Simulation summary

PuP4O12 (P-1, triclinic) / r2SCAN / Pu local moment: 3.60 Bohr magnetons
PaUSbN2 (I4mm, tetragonal) / r2SCAN / Pa local moment: 0.10 Bohr magnetons / U local moment: 1.61 Bohr magnetons / Sb local moment: -0.09 Bohr magnetons / N local moment: -0.05 Bohr magnetons
UMnAl2 (Cmcm, orthorhombic) / r2SCAN / U local moment: 1.15 Bohr magnetons / Mn local moment: -0.75 Bohr magnetons
MnCo5 (Cmmm, orthorhombic) / r2SCAN / Mn local moment: 3.32 Bohr magnetons
La2CoRuAl6 (Fm-3m, cubic) / r2SCAN / Co local moment: 0.16 Bohr magnetons / Ru local moment: 0.07 Bohr magnetons
CsEuFeO3 (Cmcm, orthorhombic) / r²SCAN+U / Eu local moment: 6.40 Bohr magnetons / Fe local moment: -3.52 Bohr magnetons
ScNi15Zn4 (P4/mmm, tetragonal) / r2SCAN / Sc local moment: -0.09 Bohr magnetons
Rh2CoAl (Fm-3m, cubic) / r2SCAN / Rh local moment: 0.52 Bohr magnetons / Co local moment: 2.20 Bohr magnetons / Al local moment: -0.03 Bohr magnetons